{"compound": "Al2SbAs", "space_group": "P-4m2", "system": "neutral lithium interstitial (Li_i), 32-atom cell", "method": "r2SCAN+D3(BJ)-ATM", "remark": "doubtful", "M_tot per cell [Bohr magnetons]": 0.222, "maximum local spin moment [Bohr magnetons]": 0.004}
{"compound": "zinc blende BeTe(110) surface", "system": "9.9 Å film", "method": "PBE", "E_vac − E_VBM [eV]": 5.25}
{"compound": "PtSnS4", "space_group": "C2/m", "system": "two-dimensional crystal, 1 layer", "method": "rev-vdW-DF2", "E_vac − E_VBM [eV]": 6.26}
{"compound": "LiOH", "system": "neutral lithium monovacancy (V_Li) in a sheet, 24-atom cell, from the pure elements", "method": "SCAN", "remark": "doubtful: it includes the strain energy of another functional's geometry", "formation energy [eV]": 5.54}
{"compound": "AlGa3As4", "space_group": "Pm-3m", "method": "PET-OMat-S (machine-learned potential)", "bulk modulus B [GPa]": 68}
{"compound": "Al2PAs", "space_group": "P3m1", "system": "germanium-on-aluminum substitution (Ge_Al) (next to 3 As and 1 P), 1 in 18", "method": "PBE", "energy of substitution [eV]": 1.74}
{"compound": "FeB-type TiSi(100) surface", "space_group": "Pnma", "system": "13.1 Å film", "method": "PBE", "density of states within about 0.2 eV of the Fermi energy [states/eV per atom]": 0.553}
{"compound": "SnVSe4", "space_group": "P2/m", "system": "two-dimensional crystal, 2 layers", "method": "PBE+D3(BJ)", "net magnetic moment μ [μB per atom]": 0.14}
{"compound": "Cs2InAlBr4Cl2", "space_group": "I4/mmm", "method": "HSE06@PBE", "theoretical E_g^dir [eV]": 3.350}
{"compound": "AuAlC2N4", "space_group": "C2/m", "system": "B substituting for C, 16.7% B", "method": "LDA", "remark": "doubtful", "M_tot per cell [Bohr magnetons]": 0.006, "maximum local spin moment [Bohr magnetons]": 0.002}
{"compound": "B31 MnP(001) surface", "system": "8.8 Å film", "method": "LDA", "density of states within about 0.2 eV of the Fermi energy [states/eV per atom]": 0.667, "spin polarization near the Fermi level [%]": -39.64, "maximum local spin moment [Bohr magnetons]": 2.671}
{"compound": "CsCl-type AlCo", "system": "zinc-on-aluminum substitution (Zn_Al), 6.25% Zn", "method": "AM05", "density of states within about 0.4 eV of the Fermi energy [states/eV per atom]": 0.458}
{"compound": "CaCu5-type Ni5Y", "method": "PBE", "density of states within about 0.4 eV of the Fermi energy [states/eV per atom]": 1.119, "spin polarization near the Fermi level [%]": -31.55, "maximum local spin moment [Bohr magnetons]": 0.381}
{"compound": "TlScRbCsCl6", "space_group": "F-43m", "method": "PET-OMat-S+D3(BJ) (machine-learned potential)", "remark": "doubtful: the cell and its end members may not have kept one structure", "mixing energy relative to Cs2ScTlCl6 and Rb2ScTlCl6 in the Fm-3m structure [meV/atom]": 0.222}
{"compound": "BP", "system": "aluminum-on-boron substitution (Al_B) in a sheet, 1 in 16", "method": "PBE", "lattice constant a [Å]": 3.226, "thickness excluding van der Waals radii [Å]": 1.733, "average nearest-neighbor distance at the 3-coordinate dopant site [Å]": 2.234, "relative change in area per atom [%]": 0.535}
{"compound": "ScBC(11-20) surface", "space_group": "P6_3/mmc", "system": "7.3 Å film", "method": "r²SCAN", "work function Φ [eV]": 3.42}